Computed values

We ran WC on Hg₄S₃Se (space group #156) (remark: doubtful: it includes the strain energy of another functional's geometry) and found that its formation energy is -0.20 eV/atom.
We ran vdW-DF2 on Al₄N₃P (space group #38) (remark: without LO-TO splitting) and found that its highest zone-center phonon is 626 cm-1.